Task: estimate the r²SCAN ΔSCF on r²SCAN+rVV10 geometries result for a surface Ru atom (bonded to H and 9 Ru, and to Si of the adsorbate; 1.2 Å below the adsorbate-free surface's top heavy atom) beside reacted SiH4 (split into SiH2 (on Ru) and 2 × H (on Ru)) on O-precovered Ru(0001) (0.25 ML, hcp sites, 2×2) (adsorbate coverage of 0.99 per nm²) (remark: its lab check passed, but had no case like this; other products may be lower).
Answer: core-level Ru 3d5/2 binding energy (from the Fermi level, calibrated to one measured line) 279.71 eV, core-level Ru 3d5/2 binding-energy shift (relative to the substrate's own line) -0.29 eV, initial-state part of the Ru 3d5/2 shift (relative to the substrate's own line) -0.38 eV and final-state (screening) part of the Ru 3d5/2 shift (relative to the substrate's own line) 0.09 eV